Simulation summary

EtSH adsorbed on Ge(100)-(2×1), with one SH and one H on each dimer, and every SH on the same side of the row, associative (non-dissociative) adsorption at 0.78 nm⁻² / HSE06-D3//r2SCAN+rVV10 (remark: not checked against measurements) / adsorption energy (negative if bound): -0.50 eV
wurtzite zinc oxide, As substituting for O, total magnetic moment 1 μB for q = +2 and 2 μB for q = +1, metastable configuration at q = +2 / r²SCAN (remark: one charge is never the lowest (negative U); one charge would lose its carrier to a band; this method missed its lab check) / transition level above valence band (+2/+1): -0.28 eV / transition level below conduction band (+2/+1): 1.53 eV
Dy-substituted wurtzite GaN (4.17% cation-site substitution), fully relaxed, one Ga46Dy2N48 SQS, lowest unconstrained polarization switching pathway found for 48 f.u. / HSE06 on r2SCAN+rVV10 geometries (remark: not checked against measurements) / switching barrier: 101.8 meV per formula unit
C2H4 adsorbate on the clean (100) surface of copper, associative (non-dissociative) adsorption at 0.99 nm⁻² / RPBE / shortest bond from adsorbate C to surface Cu: 2.32 Å
niobium trialuminide (I4/mmm), D0_22, constant P = 8 GPa, tension ∥ [001], other stress components relaxed, stress and strain relative to the hydrostatically compressed cell / GGA-PBEsol / true tensile stress (at 1% tensile strain): 3.06 GPa / true tensile stress (at 2.5% tensile strain): 7.48 GPa / true tensile stress (at 5% tensile strain): 14.3 GPa / true tensile stress (at 7.5% tensile strain): 20.4 GPa / true tensile stress (at 10% tensile strain): 25.6 GPa / true tensile stress (at 12.5% tensile strain): 29.9 GPa
hydroxylated α-Al2O3(0001), with 15.3 bridging OH per nm², ordered monolayer of the aminosilane C10H12F5NSi (O-H* + R-SiMe2(NMe2) → O-SiMe2R* + HNMe2, R = pentafluorophenyl), 3.41 molecules per nm², 2 per cell / BEEF-vdW on rev-vdW-DF2 geometries (remark: this kind of calculation missed its lab check; such changes were mostly too negative; includes a rearrangement of the surface) / change in work function on coating (the step in the vacuum level, with no band bending): 2.88 eV
the reaction ScBr3* → ScBr2* + Br* on Al/Sc-terminated Al3Sc(111) precovered with 8.6 CH3 per nm², 1.16 nm² cell / optB88-vdW//rev-vdW-DF2 (remark: the same calculation in rev-vdW-DF2 missed its lab check on clean surfaces' barriers; the barrier may be too high, as the path starts above the reactants' lowest state; the saddle has no imaginary mode on a rigid slab; it binds differently on the clean surface) / energy of the transition state less that on the clean surface, both relative to the gas: 2.66 eV
HfO2:Ba (Pca2₁, 6.25% cation-site substitution, 3.12% of O sites vacant for charge balance), -2% biaxial strain relative to the polar phase's (001) plane, lowest-energy orientation for this phase, one Hf30Ba2O62 SQS cell / LDA (remark: not checked against measurements) / computed band gap (counting any defect levels): 3.83 eV
monoclinic HfO2(010) between Mo(110) electrodes with 5.6 more O per nm², Mo atom (bonded to 1 H at 1.84 Å and 10 Mo at 2.63 to 3.17 Å; bonded to the added H; 2.0 Å into the electrode from the electrode's outer plane) at interstitial H (3.3 Å into the electrode from the electrode's outer plane) in a stack / r2SCAN ΔSCF (remark: atoms' shifts narrowly missed their lab check; one small model of the interface) / core-level Mo 3d binding-energy shift (relative to the same atom without the defect): 0.00 eV
a-InGaZnO (In:Ga:Zn = 1:1:4), Ga atom (bonded to 4 O; 3.74 Å from the defect) at an O vacancy holding one H (charge -1; as H on metal; the missing O was bonded to 1 In and 2 Zn; nearest metals Zn at 1.6 Å, Zn at 1.8 Å, In at 1.8 Å, Zn at 2.8 Å and In at 2.9 Å) / LAK on r2SCAN geometries (remark: such values missed their lab check; a learned potential made the glass; metals trap two of the electrons, and in HSE06 such forms are almost never as stable as charge +1; the sign means little, as η is near 1) / quadrupole coupling C_Q of ⁷¹Ga: 13.0 MHz
ferroelectric LiNbO3 (R3c), Na on Nb's site / DD-RSH-CAM (remark: a charge may not be stable) / transition level above valence band (+3/+2): 2.31 eV / transition level below conduction band (+3/+2): 3.88 eV / transition level above valence band (+2/+1): 2.41 eV / transition level below conduction band (+2/+1): 3.78 eV / transition level above valence band (+1/0): 2.52 eV / transition level below conduction band (+1/0): 3.67 eV
Ti on Ta's site in a stack of amorphous Ta2O5 between TiN(001) electrodes with 5.2 more O per nm², interface #1, 2.6 Å from the electrode's outermost atomic layer, first shell of 1 N and 6 O, 8.6×10¹³/cm² / GGA-PBEsol (remark: one site in one model; not checked against measurements) / formation energy at the electrode's Fermi level (against hcp Ti and bcc Ta): -0.05 eV
Si substituted at Ni sites of the NiAl(110)/wurtzite AlN(000-1) coincidence interface, N-terminated on the AlN side, one solute per 0.93 nm² of interface, lattice-matched at 8:11 surface cells with a 12.4° twist, mismatch strain of 3.7% and -2.7% taken up by AlN / r²SCAN (remark: not checked against measurements; an idealized interface, with no sites tried inside the AlN; the conductor would break within itself first) / free-surface segregation energy from a substitutional site in bulk NiAl (negative if bound) (solute on the NiAl fracture surface): -2.89 eV
zincblende aluminum arsenide (F-43m), S substituting for As, charge +1, atom: Al with 3 As at 2.44 Å and 1 S at 2.47 Å, 2.5 Å from the defect / r²SCAN / Bader charge of Al (ground state): 2.02 e / change in the Bader charge of Al (from the perfect crystal): 0.03 e
4H-silicon carbide, complex formed by an interstitial F atom and a Si-site vacancy, lowest-energy configuration for each charge state / DD-r2SCAN (remark: the spin is unsure; not checked against measurements) / relaxation volume (charge 0): 7.3 Å³ / slope of the formation energy with tensile biaxial strain in the (001) plane (charge 0): -162 meV/% / slope of the formation energy with tensile strain under uniaxial stress along [100] (charge 0): -65 meV/%
Y–O bond cleavage by F⁻ in the yttrium silicate cluster model Y(OH)2(H2O)-OSi(OH)3 in aqueous solution, pathway with the entering group first bound to the metal, at 1 M etchant with 3 more explicit waters / r2SCAN-D4/SMD//B3LYP-D4 (remark: this method missed its lab check; the metal has fewer neighbors than in many solids, so may react far more easily than its film; the metal may hold too few waters; ωB97M-V's barriers on metals are below measured ones; forms with a further bridge, which can be much lower, were left out) / log10 of the Eyring rate per bond in s⁻¹ (25 °C, 1 mol/L of etchant): 7.9
SiMe3(NMe2) adsorbed on Si(111), with one OH on each top Si atom, associative (non-dissociative) adsorption at 0.87 nm⁻² / r2SCAN+rVV10 (remark: not checked against measurements; an idealized termination) / adsorption energy (negative if bound): -0.75 eV
ZrSiO4 (I41/amd), P on Si's site next to a vacancy of O, charge 0, spin 1/2, about Cs symmetry, nucleus: O with 1 P at 1.63 Å and 2 Zr at 2.16 to 2.25 Å, 4.31 Å from the atom with the most spin, mean of 2 alike / HSE06 / principal ¹⁷O hyperfine value (smallest in size): -24.9 MHz / principal ¹⁷O hyperfine value (middle in size): -25.2 MHz / principal ¹⁷O hyperfine value (largest in size): -35.3 MHz / core-polarization part of the isotropic ¹⁷O hyperfine coupling: 2.08 MHz
amorphous Ga2O3, Ga atom (bonded to 5 O at 1.86 to 1.97 Å), pristine structure from quench run 7 / r²SCAN (remark: such values missed their lab check; a learned potential made the glass) / quadrupole coupling C_Q of ⁷¹Ga: 15.5 MHz / field-gradient asymmetry η: 0.40
AlN(0001), with three F for every four top Al atoms, surface Al atom (bonded to F and 3 N; 1.7 Å below the adsorbate-free surface's top heavy atom) beside intact adsorbed EtSH, coverage 1.00 per nm² / HSE06 ΔSCF on r2SCAN+rVV10 geometries (remark: its lab check passed, but had no case like this; the slab has an unscreened polarization field; the slab's own field lowers the top's lines by roughly 0.55 eV against the substrate's; its calibration, in a metal, may not carry over; a bond of the surface opens) / core-level Al 2p3/2 binding energy (from the vacuum level of the adsorbate-free surface, calibrated to one measured line): 79.65 eV
reaction Ni(EtCp)2* → Ni(EtCp)* + (EtCp)* on Ni/Si-terminated NiSi(111) precovered with 1.3 (EtCp) per nm², in-plane cell area 1.54 nm² / harmonic transition-state theory on RPBE//rev-vdW-DF2 (remark: any barrier to entering the layer is left out; DFT didn't follow the whole path) / log10 of the reaction probability per collision from the gas (300 °C, if the layer doesn't block it): -19.4
oxygen vacancy with incorporated hydrogen near the interface between amorphous La2O3 and the amorphous SiO2 beneath it, 1.8 Å into the a-La2O3 from interface 1 / HISS (remark: one site in one model; the passivant doesn't stay bonded at the defect; includes a wider rearrangement of the stack; an unsure charge correction; the same calculation in HSE06 missed its lab check) / transition level above valence band of amorphous La2O3 (+3/+1): 3.68 eV
Cd-substituted γ-InSe (R3m, 2% Cd on the In site, 3.4×10²⁰ cm⁻³), bulk layered host, neutral dopants in periodic supercell geometry at the site neighboring 3 Se and 1 In (top half of the layer in z), lattice held at undoped r2SCAN+rVV10 values, site sym. 3m, w/o SOC / LAK on r2SCAN+rVV10 geometries (remark: not checked against measurements; another form is close in energy, and other methods may prefer it) / dopant scattering potential for holes (rms matrix element times cell volume, between states 0.62 Å⁻¹ apart and 0.27 eV from the band edge): 110 eV Å³
cubic indium phosphide (F-43m), complex formed by an In-site vacancy and Si substituting for In, charge -1, C1 symmetry, atom: the defect's Si, with 4 P as neighbours / r²SCAN (remark: a nearby empty level may soften the modes too much) / single-atom (Einstein) wavenumber (stiffest axis, with all other atoms held): 365 cm-1 / single-atom (Einstein) wavenumber (middle axis, with all other atoms held): 326 cm-1 / single-atom (Einstein) wavenumber (softest axis, with all other atoms held): 323 cm-1